First-principles data

At the PBE+D3(BJ) level, AgInOSe (No. 156) shows a density of states within about 0.2 eV of the Fermi level of 0.464 states/eV per atom. According to PW91, theta-Al2O3 (C2/m) has a mean electron mass of 0.38 m_e. At the r²SCAN level, TiMoRu3Ir3 (No. 99) (fixed TiMoRu3Ni3 cell) shows a density of states within about 0.2 eV of the Fermi level of 0.677 states/eV per atom. According to LDA, CrTaNbC3 (No. 107) has a calculated band gap of 0.00 eV. At the r²SCAN level, rhombohedral Cr2Se3 (R-3) shows a net moment of 1.20 μB/atom. According to WC, InGaN2 (P-6m2) has a density of states within about 0.2 eV of the Fermi level of 0.040 states/eV per atom. According to MACE-MPA-0 (machine-learned potential), Sr2BiNbO6 (No. 123) (remark: without LO-TO splitting) has a top optical phonon of 681 cm-1. At the SevenNet-l3i5 (machine-learned potential) level, Hg4SSeTe2 (No. 123) shows an energy of formation of 0.01 eV/atom. According to MACE-MPA-0 (machine-learned potential), Mg2GeZn2O5 (R3m) has an energy of formation of -1.88 eV/atom. At the SevenNet-l3i5 (machine-learned potential) level, LaCrO3 (No. 62) (remark: not the ground state) shows a lowest optical phonon at the zone centre (negative if imaginary) of 82.59 cm⁻¹. Experiment gives CdO (cubic, Fm-3m) a density of 8150 kg/m³ (298 K). At the GGA-PBEsol level, wurtzite CdO (No. 186) shows a density of 6.573 g/cm³, a mean distance to the nearest neighbour of 2.189 Å, a lattice constant a of 3.635 Å, a lattice constant c of 5.670 Å and a mean distance from the Cd site to its 4 nearest neighbours of 2.195 Å. According to GGA-PBE, CaRuO2Se (No. 123) (at p = 15 GPa) has a density of states within about 0.2 eV of the Fermi level of 0.511 states/eV per atom.